Relaxed structures from a DFT study of an O vacancy near the interface of HfO2/SiO2 on Si0.75Ge0.25(001) strained to Si

They can include metastable forms and reference structures, such as a clean host or a free molecule. Learned potentials proposed many of the starting structures, and made any amorphous part.

A reaction's end (Ge22H5Hf33O129Si100, net moment 1 μB), relaxed in r2SCAN:
289
Lattice="10.8885 0 0 0 10.8885 0 1.0626 -0.3853 38.1647" pbc="T T T"
O 2.842 2.768 0.088
O 8.311 8.137 0.136
Si 4.048 3.865 0.23
Si 9.476 9.273 0.207
Si 1.593 1.752 0.335
Si 1.998 7.061 0.299
Si 4.07 9.393 0.289
Si 7.205 6.983 0.409
Si 7.502 1.806 0.493
Si 9.143 3.575 0.493
Si 0.244 8.141 1.507
Ge 2.826 0.06 1.55
Si 8.514 0.055 1.642
Si 5.677 2.776 1.616
Si 3.07 5.51 1.644
Ge 5.588 8.183 1.638
Ge 8.303 5.392 1.742
Ge 0.066 2.757 1.773
Si 4.294 1.378 2.946
Ge 1.558 4.214 3.003
Si 9.809 6.793 2.97
Si 1.52 9.524 2.978
Ge 7.02 9.617 2.976
Si 6.915 4.092 3.143
Si 4.334 6.809 3.118
Si 9.765 1.295 3.183
Si 5.614 0.044 4.382
Ge 2.932 2.739 4.364
Si 8.345 2.714 4.437
Si 0.204 5.51 4.442
Si 2.911 8.202 4.379
Ge 8.402 8.163 4.355
Si 0.258 -0.044 4.478
Si 5.649 5.474 4.521
Si 1.588 1.37 5.81
Si 6.976 1.367 5.766
Si 4.258 4.107 5.794
Si 9.737 4.098 5.786
Si 7.041 6.833 5.83
Si 1.568 6.855 5.767
Si 9.741 9.521 5.784
Si 4.286 9.55 5.778
Si 2.967 0.047 7.173
Ge 8.357 0.001 7.151
Si 0.21 2.733 7.168
Ge 5.612 2.72 7.154
Ge 2.908 5.482 7.174
Si 8.412 5.476 7.175
Ge 11.068 8.149 7.181
Si 5.657 8.195 7.176
Si 9.737 1.372 8.538
Ge 7.004 4.124 8.544
Ge 1.569 9.572 8.548
Si 4.293 1.373 8.598
Si 1.543 4.105 8.56
Si 4.319 6.82 8.56
Si 9.72 6.8 8.611
Si 7.009 9.531 8.577
Si 5.69 0.028 9.943
Si 11.038 0.003 9.923
Si 2.951 2.797 9.917
Ge 8.355 2.703 9.958
Si 11.089 5.445 9.959
Si 5.646 5.469 9.957
Ge 2.958 8.178 9.962
Si 8.36 8.178 9.967
Si 1.555 1.396 11.146
Si 9.702 4.104 11.301
Si 1.552 6.809 11.33
Si 6.988 6.82 11.325
Si 4.374 9.557 11.296
Si 7.001 1.345 11.406
Si 4.326 4.118 11.369
Si 9.697 9.546 11.368
Ge 2.963 0.105 12.516
Ge 11.056 2.655 12.562
Si 2.986 5.545 12.684
Ge 8.366 5.474 12.733
Si 11.09 8.177 12.7
Si 8.333 -0.017 12.805
Si 5.669 2.72 12.787
Ge 5.674 8.19 12.767
Ge 1.591 4.08 13.86
Si 1.645 9.595 13.878
Si 4.284 1.326 14.093
Si 9.773 1.302 14.08
Si 9.748 6.851 14.126
Si 7.011 4.137 14.225
Si 4.194 6.93 14.19
Ge 7.029 9.537 14.351
Si 2.623 2.495 15.225
Si 11.004 5.239 15.241
Si 0.54 0.155 15.303
Si 8.813 2.977 15.38
Si 5.778 5.782 15.448
Si 3.244 8.779 15.362
Si 5.048 10.414 15.415
Si 8.211 7.842 15.637
O 1.553 1.366 15.735
H 7.634 4.397 15.728
O 9.983 4.057 15.81
O 6.957 6.831 15.885
H 0.877 5.856 16.351
O 3.021 3.306 16.569
O 11.173 10.219 16.706
H 5.293 -0.044 16.822
O 8.338 2.264 16.767
O 2.468 8.637 16.834
O 5.111 5.339 16.867
O 8.85 8.061 17.138
Si 1.246 9.321 17.681
Si 2.534 3.351 18.111
O 6.562 3.575 18.117
O 9.929 5.843 18.13
Si 8.069 2.911 18.248
O 0.987 3.92 18.206
Si 5.313 4.607 18.287
Si 9.752 7.443 18.347
O 11.199 8.17 18.336
O 2.613 1.858 18.709
Si 10.319 4.341 18.689
O 3.817 4.141 18.78
O 1.897 10.216 18.864
O 7.753 1.678 19.248
O 5.874 5.581 19.46
Si 2.01 0.73 19.677
O 9.007 7.718 19.791
O 11.39 1.248 20.043
O 6.66 10.195 20.13
O 10.518 4.518 20.285
Si 7.57 0.633 20.46
O 9.108 0.184 20.767
O 2.883 0.574 21.024
Si 6.345 5.187 20.963
O 7.788 4.512 21.221
Si 10.394 0.999 21.267
Si 9.19 7.973 21.385
Hf 6.006 8.841 21.413
O 5.258 4.142 21.6
O 6.367 6.66 21.665
O 7.042 1.303 21.823
O 3.249 5.757 21.813
O 10.357 8.927 21.781
Hf 9.666 4.427 21.992
O 4.174 8.232 22.034
O 10.023 2.379 22.116
O 9.302 6.553 22.225
O 7.839 8.566 22.18
O 2.811 3.144 22.32
Si 3.862 4.357 22.349
O 1.57 7.706 22.285
O 11.12 0.271 22.518
Si 3.031 7.189 22.515
O 5.433 10.261 22.722
Hf 3.102 1.033 22.94
O 11.266 4.807 23.284
Hf 0.706 9.218 23.288
O 2.605 9.944 23.445
Hf 7.552 6.627 23.482
Hf 6.558 0.864 23.694
O 4.86 1.94 23.736
O 1.582 1.819 23.929
O 3.816 4.591 24.007
O 6.447 4.997 23.975
Hf 10.427 1.53 24.149
O 8.833 4.851 24.109
O 8.398 1.968 24.194
O 3.347 7.201 24.192
O 5.876 7.601 24.226
Hf 1.822 3.835 24.333
Hf 4.448 9.183 24.276
O 11.454 7.814 24.811
Hf 10.406 6.024 24.88
O 8.715 7.441 24.934
O 10.626 10.583 24.9
Hf 5.023 5.91 25.146
O 6.202 10.149 25.052
O 3.693 0.334 25.229
Hf 7.482 3.601 25.182
O 10.975 3.079 25.426
O 1.359 5.478 25.615
O 6.548 1.674 25.701
Hf 4.51 2.19 25.878
O 2.693 3.018 26.067
O 5.566 4.006 26.095
Hf 2.143 7.31 26.166
O 3.701 8.764 26.176
O 6.688 6.256 26.485
O 3.739 6.016 26.667
O 8.584 9.758 26.678
O 9.771 5.986 26.759
Hf 6.801 -0.255 26.916
Hf 8.284 7.574 26.932
O 1.439 0.765 27.012
O 1.267 9.108 27.025
Hf 10.504 10.404 26.952
O 7.979 3.746 27.072
Hf 3.005 10.462 27.059
O 9.907 1.439 27.187
Hf 0.926 2.706 27.32
O 4.671 0.886 27.516
O 6.475 8.808 27.713
Hf 6.494 4.907 28.057
O 1.923 6.89 28.226
O 9.961 7.938 28.169
O 7.249 1.124 28.347
O 10.373 3.903 28.359
Hf 8.862 2.482 28.536
O 2.223 3.783 28.485
O 4.887 3.663 28.622
Hf 3.363 5.463 28.653
O 8.011 6.164 28.707
Hf 9.942 5.846 28.903
O 5.208 6.382 29.006
O 2.758 9.703 29.025
O 10.605 10.323 29.036
Hf 0.82 8.501 29.136
Hf 5.581 1.87 29.362
O 0.91 1.858 29.51
Hf 5.752 8.321 29.547
O 7.285 3.457 29.563
O 5.393 10.474 29.818
O 3.713 1.496 30.059
O 11.049 6.93 30.271
O 9.262 1.867 30.431
Hf 2.343 2.96 30.362
O 2.889 5.106 30.541
O 7.368 8.197 30.526
Hf 10.886 0.479 30.745
Hf 3.589 10.349 30.678
O 9.524 4.654 30.894
O 4.39 8.459 31.049
O 0.91 9.351 31.046
O 5.838 2.492 31.398
Hf 7.915 3.232 31.553
O 1.933 0.846 31.763
O 1.042 3.677 31.814
Si 10.562 4.493 32.114
Si 7.696 8.395 32.095
O 3.49 3.372 32.23
O 7.059 4.918 32.23
Hf 11.15 7.859 32.3
O 9.867 0.081 32.437
O 2.378 7.203 32.42
O 9.157 7.835 32.362
O 7.447 9.943 32.469
Hf 2.499 5.174 32.618
Si 4.819 2.591 32.673
O 7.794 1.696 32.789
O 11.219 5.804 32.779
O 6.486 7.58 32.911
O 3.199 9.827 32.86
O 4.248 1.108 33.047
Si 8.394 0.235 33.08
O 4.71 5.933 33.098
Hf 4.04 7.941 33.119
Si 2.735 0.465 33.15
O 9.741 3.576 33.214
Si 6.36 5.927 33.245
O 5.428 3.311 34.006
O 11.184 8.71 34.092
O 1.912 0.771 34.469
O 2.423 5.179 34.581
O 8.249 0.051 34.704
O 7.171 5.828 34.659
Si 9.964 3.423 34.875
O 3.402 7.593 34.977
O 11.492 2.875 35.213
O 8.773 2.494 35.416
O 9.624 4.903 35.418
O 9.245 7.459 35.4
O 3.474 2.535 35.486
Si 5.101 2.788 35.534
Si 10.745 8.126 35.523
Si 1.942 1.954 35.588
Si 8.475 6.049 35.616
Si 2.425 6.431 35.602
Si 7.791 1.227 35.714
O 6.179 1.554 35.667
O 11.806 6.961 35.884
O 5.438 3.781 36.786
O 10.806 9.2 36.774
O 1.848 1.265 37.052
O 2.836 5.858 37.072
O 7.864 5.973 37.12
O 8.114 0.763 37.219
H 5.786 9.582 37.248
H 10.705 3.628 37.342
O 4.018 7.91 37.976

A reaction's end (Ge22H5Hf33O129Si100, net moment 1 μB), relaxed in r2SCAN:
289
Lattice="10.8885 0 0 0 10.8885 0 1.0626 -0.3853 38.1647" pbc="T T T"
O 2.831 2.764 0.081
O 8.298 8.135 0.127
Si 4.039 3.86 0.224
Si 9.465 9.268 0.2
Si 1.583 1.747 0.328
Si 1.986 7.054 0.294
Si 4.054 9.387 0.276
Si 7.194 6.978 0.399
Si 7.492 1.799 0.487
Si 9.13 3.569 0.484
Ge 2.814 0.054 1.54
Si 0.231 8.134 1.498
Si 8.502 0.048 1.635
Si 5.665 2.77 1.608
Si 3.059 5.503 1.638
Ge 5.573 8.177 1.623
Ge 8.29 5.387 1.732
Ge 0.054 2.752 1.762
Si 4.28 1.372 2.936
Ge 1.543 4.209 2.993
Si 9.794 6.787 2.96
Si 1.505 9.519 2.967
Ge 7.002 9.61 2.963
Si 6.903 4.088 3.132
Si 4.322 6.806 3.107
Si 9.753 1.291 3.172
Ge 8.383 8.155 4.342
Si 5.596 0.037 4.369
Ge 2.915 2.733 4.353
Si 8.332 2.71 4.425
Si 0.187 5.504 4.432
Si 2.896 8.197 4.366
Si 5.636 5.471 4.509
Si 0.243 10.84 4.466
Si 6.959 1.364 5.748
Si 1.571 1.365 5.8
Si 4.241 4.104 5.777
Si 9.721 4.093 5.777
Si 7.027 6.825 5.822
Si 1.55 6.853 5.752
Si 4.267 9.545 5.766
Si 9.718 9.519 5.765
Ge 8.337 0.001 7.133
Ge 5.593 2.715 7.134
Si 2.945 0.039 7.163
Si 11.082 2.729 7.158
Ge 2.888 5.477 7.155
Si 8.394 5.464 7.17
Ge 11.041 8.144 7.158
Si 5.641 8.192 7.16
Si 9.714 1.37 8.524
Si 1.53 4.101 8.546
Ge 6.985 4.105 8.538
Si 4.301 6.814 8.538
Ge 1.528 9.572 8.529
Si 4.276 1.37 8.576
Si 9.705 6.795 8.595
Si 6.991 9.532 8.558
Si 5.673 0.032 9.923
Si 11.004 0.005 9.915
Si 2.936 2.788 9.899
Si 11.076 5.441 9.944
Si 5.619 5.459 9.935
Ge 2.918 8.163 9.924
Si 8.342 8.18 9.94
Ge 8.337 2.685 9.962
Si 1.521 1.408 11.129
Si 4.311 9.577 11.238
Si 9.678 4.118 11.285
Si 1.545 6.797 11.322
Si 6.966 6.827 11.285
Si 6.98 1.32 11.416
Si 4.309 4.101 11.355
Si 9.664 9.54 11.36
Ge 2.917 0.106 12.495
Ge 11.042 2.679 12.55
Si 2.978 5.526 12.685
Ge 8.314 5.474 12.704
Ge 5.573 8.173 12.66
Si 11.076 8.176 12.668
Si 8.309 -0.047 12.83
Si 5.653 2.72 12.78
Ge 1.571 4.076 13.881
Si 1.627 9.578 13.868
Si 4.267 1.296 14.063
Si 9.766 1.324 14.059
Si 9.719 6.867 14.072
Si 6.996 4.082 14.186
Si 4.229 6.888 14.184
Ge 7.316 9.915 14.883
Si 2.621 2.473 15.22
Si 10.954 5.265 15.217
Si 0.524 0.148 15.302
Si 3.235 8.73 15.338
Si 8.765 2.993 15.356
Si 5.846 5.745 15.445
Si 4.997 10.38 15.417
O 1.544 1.354 15.74
Si 8.261 7.845 15.668
O 9.866 4.149 15.788
O 7.028 6.796 15.846
H 7.941 0.057 15.861
H 0.815 5.886 16.332
O 3.056 3.274 16.561
O 11.171 10.201 16.705
H 5.042 -0.023 16.831
O 8.356 2.312 16.78
O 2.462 8.617 16.814
O 5.147 5.361 16.868
O 8.903 7.993 17.17
Si 1.259 9.312 17.678
Si 2.575 3.335 18.104
O 6.618 3.625 18.133
O 1.024 3.896 18.199
O 9.991 5.816 18.185
Si 8.106 2.923 18.27
Si 5.345 4.627 18.29
Si 9.802 7.412 18.387
O 11.236 8.165 18.369
O 2.66 1.851 18.72
Si 10.369 4.31 18.72
O 3.851 4.139 18.764
O 1.926 10.218 18.844
O 7.758 1.679 19.249
O 5.877 5.605 19.473
Si 2.043 0.72 19.675
O 9.037 7.696 19.816
O 11.426 1.245 20.046
O 6.69 10.183 20.132
O 10.58 4.474 20.316
Si 7.597 0.624 20.457
O 9.141 0.182 20.75
O 2.912 0.552 21.024
Si 6.367 5.186 20.965
O 7.814 4.511 21.202
Si 10.424 0.991 21.265
Si 9.211 7.961 21.407
Hf 6.029 8.832 21.416
O 5.284 4.136 21.602
O 6.393 6.653 21.679
O 7.075 1.286 21.828
O 3.269 5.745 21.815
O 10.372 8.922 21.798
Hf 9.684 4.413 22.002
O 4.198 8.219 22.037
O 10.04 2.363 22.122
O 9.325 6.541 22.246
O 7.858 8.557 22.194
O 2.836 3.13 22.316
Si 3.884 4.345 22.348
O 1.591 7.699 22.285
O 11.148 0.262 22.516
Si 3.051 7.178 22.516
O 5.454 10.25 22.724
Hf 3.123 1.022 22.939
O 11.283 4.794 23.29
Hf 0.73 9.209 23.294
O 2.629 9.933 23.447
Hf 7.569 6.617 23.496
Hf 6.58 0.851 23.697
O 4.882 1.928 23.736
O 1.603 1.81 23.929
O 3.836 4.577 24.007
O 6.465 4.984 23.979
Hf 10.447 1.519 24.149
O 8.85 4.837 24.118
O 8.417 1.957 24.2
O 3.365 7.188 24.193
O 5.893 7.589 24.236
Hf 1.842 3.824 24.335
Hf 4.468 9.172 24.279
O 11.475 7.802 24.813
Hf 10.424 6.013 24.883
O 8.735 7.433 24.942
O 10.644 10.57 24.899
Hf 5.038 5.897 25.149
O 6.22 10.138 25.054
O 3.71 0.324 25.231
Hf 7.499 3.588 25.187
O 10.993 3.066 25.426
O 1.377 5.466 25.618
O 6.565 1.662 25.704
Hf 4.527 2.178 25.878
O 2.71 3.007 26.07
O 5.582 3.994 26.098
Hf 2.16 7.299 26.168
O 3.716 8.754 26.177
O 6.705 6.243 26.487
O 3.755 6.005 26.669
O 8.599 9.748 26.681
O 9.789 5.974 26.762
Hf 6.817 -0.265 26.918
Hf 8.299 7.564 26.938
O 1.453 0.755 27.011
O 1.282 9.098 27.026
Hf 10.519 10.394 26.952
O 7.994 3.736 27.076
Hf 3.019 10.453 27.059
O 9.92 1.429 27.187
Hf 0.94 2.695 27.32
O 4.685 0.877 27.517
O 6.488 8.797 27.714
Hf 6.508 4.896 28.06
O 1.939 6.88 28.227
O 9.975 7.927 28.171
O 7.263 1.112 28.35
O 10.388 3.891 28.361
Hf 8.877 2.47 28.538
O 2.235 3.772 28.485
O 4.899 3.655 28.624
Hf 3.377 5.45 28.655
O 8.025 6.153 28.709
Hf 9.956 5.834 28.904
O 5.221 6.371 29.008
O 2.77 9.694 29.025
O 10.617 10.312 29.035
Hf 0.834 8.49 29.136
Hf 5.592 1.86 29.362
O 0.919 1.846 29.508
Hf 5.759 8.312 29.546
O 7.296 3.445 29.563
O 5.404 10.465 29.819
O 3.723 1.487 30.057
O 11.063 6.918 30.271
O 9.273 1.857 30.434
Hf 2.351 2.948 30.361
O 2.898 5.096 30.541
O 7.377 8.186 30.522
Hf 10.895 0.468 30.745
Hf 3.6 10.341 30.678
O 9.532 4.645 30.891
O 4.397 8.45 31.048
O 0.918 9.341 31.046
O 5.845 2.483 31.397
Hf 7.923 3.222 31.552
O 1.941 0.837 31.76
O 1.047 3.667 31.812
Si 10.568 4.484 32.11
Si 7.702 8.383 32.092
O 3.494 3.361 32.228
O 7.063 4.908 32.223
Hf 11.155 7.849 32.298
O 9.874 0.069 32.435
O 2.383 7.193 32.418
O 9.163 7.821 32.359
O 7.453 9.931 32.466
Hf 2.504 5.164 32.616
Si 4.825 2.581 32.67
O 7.799 1.684 32.786
O 11.224 5.793 32.778
O 6.49 7.569 32.906
O 3.205 9.818 32.859
O 4.254 1.098 33.045
Si 8.399 0.223 33.077
Si 2.741 0.456 33.148
O 4.712 5.922 33.093
Hf 4.044 7.931 33.117
O 9.742 3.567 33.208
Si 6.362 5.916 33.238
O 5.431 3.304 34.003
O 11.186 8.704 34.088
O 1.913 0.761 34.463
O 2.425 5.168 34.578
O 8.25 0.041 34.701
O 7.172 5.817 34.652
Si 9.963 3.414 34.87
O 3.405 7.581 34.974
O 11.491 2.866 35.205
O 8.772 2.486 35.41
O 9.624 4.894 35.411
O 9.245 7.449 35.392
O 3.473 2.526 35.479
Si 5.1 2.78 35.529
Si 10.744 8.118 35.517
Si 1.94 1.946 35.581
Si 8.475 6.04 35.608
Si 2.425 6.421 35.598
Si 7.789 1.218 35.708
O 6.177 1.545 35.661
O 11.806 6.954 35.879
O 5.434 3.774 36.781
O 10.802 9.193 36.767
O 1.842 1.257 37.044
O 2.83 5.845 37.068
O 7.86 5.965 37.11
O 8.109 0.754 37.213
H 5.768 9.575 37.233
H 10.693 3.62 37.331
O 4 7.906 37.967

A reaction's end (Ge22H5Hf33O129Si100, net moment 1 μB), relaxed in r2SCAN:
289
Lattice="10.8885 0 0 0 10.8885 0 1.0626 -0.3853 38.1647" pbc="T T T"
O 2.84 2.785 0.08
O 8.309 8.154 0.126
Si 4.05 3.878 0.221
Si 9.479 9.286 0.199
Si 1.595 1.765 0.332
Si 2.002 7.075 0.294
Si 4.07 9.409 0.282
Si 7.207 6.996 0.403
Si 7.506 1.819 0.489
Si 9.145 3.592 0.487
Ge 2.83 0.077 1.547
Si 0.247 8.158 1.501
Si 8.521 0.071 1.637
Si 5.68 2.795 1.609
Si 3.075 5.526 1.64
Ge 5.591 8.201 1.631
Ge 8.307 5.41 1.738
Ge 0.07 2.776 1.768
Si 4.296 1.399 2.942
Ge 1.56 4.235 3
Si 9.81 6.814 2.966
Si 1.52 9.545 2.974
Ge 7.022 9.637 2.971
Si 6.917 4.114 3.138
Si 4.337 6.83 3.114
Si 9.767 1.317 3.179
Si 5.617 0.068 4.378
Si 8.347 2.74 4.434
Ge 2.936 2.763 4.363
Si 0.205 5.535 4.44
Si 2.914 8.226 4.375
Ge 8.406 8.187 4.353
Si 0.261 -0.018 4.475
Si 5.654 5.499 4.519
Si 1.591 1.397 5.81
Si 6.977 1.396 5.763
Si 4.261 4.134 5.792
Si 9.736 4.126 5.787
Si 1.567 6.883 5.764
Si 7.044 6.86 5.83
Si 9.743 9.549 5.781
Si 4.287 9.578 5.775
Ge 8.36 0.034 7.146
Si 2.97 0.074 7.175
Si 0.213 2.765 7.167
Ge 5.615 2.75 7.157
Ge 2.908 5.512 7.169
Si 8.413 5.506 7.181
Si 5.66 8.226 7.173
Ge 11.072 8.181 7.181
Si 9.739 1.405 8.535
Si 4.292 1.407 8.6
Si 1.544 4.14 8.56
Ge 7.003 4.154 8.554
Si 9.725 6.835 8.613
Si 4.318 6.852 8.552
Ge 1.571 9.603 8.554
Si 7.011 9.57 8.572
Si 11.039 0.042 9.925
Si 5.696 0.068 9.944
Si 2.946 2.829 9.919
Ge 8.368 2.738 9.964
Si 5.631 5.503 9.956
Si 11.097 5.484 9.964
Ge 2.966 8.209 9.964
Si 8.362 8.222 9.96
Si 1.545 1.439 11.158
Si 9.71 4.15 11.309
Si 1.565 6.843 11.34
Si 6.983 6.863 11.302
Si 4.376 9.599 11.293
Si 7.007 1.385 11.411
Si 4.309 4.15 11.376
Si 9.696 9.589 11.369
Ge 2.962 0.144 12.514
Ge 11.06 2.705 12.591
Ge 8.329 5.507 12.711
Si 2.973 5.568 12.725
Si 11.1 8.222 12.69
Si 8.344 0.029 12.823
Si 5.667 2.77 12.782
Ge 5.684 8.233 12.758
Ge 1.573 4.112 13.94
Si 1.641 9.647 13.886
Si 4.292 1.361 14.084
Si 9.754 1.381 14.119
Si 9.742 6.889 14.078
Si 6.982 4.14 14.195
Si 4.234 6.957 14.194
Ge 7.033 9.57 14.359
Si 0.55 0.235 15.314
Si 2.674 2.534 15.27
Si 10.905 5.262 15.256
Si 8.693 3.021 15.405
Si 3.246 8.806 15.363
Si 5.048 10.45 15.417
Si 5.845 5.818 15.457
Si 8.265 7.889 15.626
O 1.584 1.42 15.78
O 9.808 4.157 15.85
O 7.078 6.803 15.877
H 0.779 5.915 16.339
O 3.167 3.295 16.619
O 11.178 10.286 16.706
H 5.286 -0.002 16.823
O 8.154 2.25 16.751
O 2.448 8.665 16.824
O 5.152 5.499 16.899
O 8.909 8.131 17.123
Si 1.272 9.414 17.68
O 5.921 3.174 17.783
Si 2.654 3.458 18.145
Si 7.397 2.586 18.158
O 1.232 4.209 18.184
Si 5.255 4.585 18.214
O 10.065 5.983 18.185
Si 9.784 7.565 18.374
O 11.204 8.341 18.426
H 9.735 3.505 18.481
O 2.667 2.01 18.832
Si 10.666 4.593 18.786
O 2.001 10.341 18.787
O 3.784 4.382 18.851
O 7.132 1.247 19.022
O 6.187 5.264 19.352
Si 2.058 0.796 19.689
O 8.971 7.759 19.79
O 11.425 1.253 20.045
O 6.651 9.902 20.184
Si 7.438 0.434 20.379
O 10.782 4.758 20.383
O 9.066 0.301 20.498
Si 6.434 5.06 20.937
O 2.906 0.555 21.038
Si 10.336 1.01 21.188
O 7.859 4.436 21.331
Si 9.176 7.962 21.386
Hf 5.964 8.683 21.529
O 5.267 4.101 21.566
O 6.38 6.567 21.573
O 10.34 8.934 21.735
O 7.018 1.121 21.773
O 3.222 5.704 21.825
O 10.02 2.397 22.042
Hf 9.77 4.44 21.983
O 4.085 8.174 22.016
O 9.329 6.54 22.215
O 2.849 3.093 22.334
Si 3.883 4.32 22.342
O 1.496 7.634 22.331
O 7.843 8.491 22.254
O 10.957 0.24 22.479
Si 2.966 7.129 22.531
O 5.331 10.232 22.742
Hf 3.148 0.985 22.945
O 11.313 4.785 23.313
Hf 0.657 9.197 23.287
O 2.547 9.911 23.445
Hf 7.591 6.566 23.458
Hf 6.556 0.786 23.68
O 4.9 1.918 23.743
O 1.572 1.758 23.873
O 3.841 4.557 24.001
O 6.465 4.957 23.967
Hf 10.416 1.496 24.103
O 8.388 1.92 24.137
O 8.87 4.811 24.104
O 5.857 7.567 24.107
O 3.321 7.165 24.205
Hf 1.847 3.772 24.331
Hf 4.401 9.153 24.286
O 11.439 7.787 24.83
Hf 10.426 5.983 24.901
O 8.705 7.386 24.931
O 10.629 10.561 24.888
O 6.202 10.088 25.046
Hf 7.497 3.552 25.147
Hf 5.033 5.886 25.123
O 3.704 0.288 25.208
O 10.993 3.029 25.407
O 1.374 5.431 25.637
O 6.576 1.616 25.696
Hf 4.541 2.156 25.876
O 2.712 2.959 26.052
O 5.583 3.968 26.073
Hf 2.144 7.271 26.168
O 3.706 8.727 26.194
O 6.674 6.248 26.465
O 3.757 5.978 26.655
O 8.594 9.725 26.665
O 9.778 5.956 26.77
Hf 8.286 7.544 26.93
Hf 10.511 10.38 26.945
Hf 6.811 10.602 26.905
O 1.444 0.736 27.006
O 7.986 3.718 27.042
O 1.271 9.081 27.025
Hf 3.007 10.433 27.061
O 9.912 1.413 27.183
Hf 0.927 2.676 27.311
O 4.682 0.846 27.504
O 6.488 8.778 27.714
Hf 6.496 4.876 28.026
O 1.941 6.867 28.228
O 9.962 7.908 28.174
O 7.255 1.093 28.341
O 10.376 3.877 28.353
Hf 8.862 2.459 28.524
O 2.231 3.752 28.471
O 4.896 3.626 28.593
Hf 3.371 5.432 28.644
O 8.006 6.137 28.69
Hf 9.939 5.819 28.908
O 5.216 6.348 28.998
O 2.759 9.686 29.023
O 10.606 10.298 29.027
Hf 0.822 8.475 29.132
Hf 5.588 1.841 29.355
O 0.913 1.832 29.5
O 7.288 3.437 29.547
Hf 5.758 8.287 29.542
O 5.401 10.45 29.814
O 3.719 1.473 30.047
O 11.057 6.902 30.268
O 9.264 1.848 30.421
Hf 2.345 2.934 30.355
O 2.898 5.074 30.532
O 7.374 8.173 30.523
Hf 10.887 0.457 30.737
Hf 3.598 10.329 30.673
O 9.526 4.637 30.887
O 4.393 8.435 31.04
O 0.905 9.329 31.04
O 5.838 2.478 31.386
Hf 7.915 3.214 31.541
O 1.936 0.827 31.755
O 1.042 3.658 31.803
Si 10.564 4.475 32.106
Si 7.701 8.376 32.092
O 3.488 3.347 32.228
O 7.064 4.9 32.224
Hf 11.154 7.838 32.297
O 9.87 0.069 32.432
O 2.383 7.181 32.41
O 9.162 7.813 32.359
O 7.454 9.923 32.468
Hf 2.502 5.153 32.613
Si 4.822 2.571 32.666
O 7.792 1.679 32.777
O 11.223 5.783 32.775
O 6.488 7.562 32.906
O 3.201 9.808 32.85
O 4.255 1.086 33.035
Si 8.396 0.221 33.077
Si 2.739 0.448 33.143
O 4.714 5.913 33.093
Hf 4.044 7.921 33.111
O 9.741 3.561 33.206
Si 6.364 5.909 33.24
O 5.433 3.294 33.996
O 11.19 8.7 34.083
O 1.919 0.759 34.463
O 2.427 5.17 34.577
O 8.249 0.045 34.701
O 7.177 5.815 34.654
Si 9.966 3.414 34.868
O 3.405 7.583 34.967
O 11.495 2.864 35.202
O 8.774 2.488 35.407
O 9.628 4.895 35.408
O 9.25 7.452 35.391
O 3.477 2.527 35.475
Si 5.104 2.781 35.527
Si 10.749 8.121 35.517
Si 1.946 1.945 35.581
Si 8.48 6.042 35.61
Si 2.428 6.424 35.597
Si 7.793 1.221 35.712
O 6.181 1.547 35.666
O 11.809 6.955 35.878
O 5.44 3.783 36.773
O 10.812 9.201 36.762
O 1.852 1.266 37.048
O 2.843 5.863 37.069
O 7.871 5.975 37.115
O 8.12 0.766 37.218
H 5.784 9.599 37.241
H 10.707 3.644 37.334
O 4.018 7.926 37.967
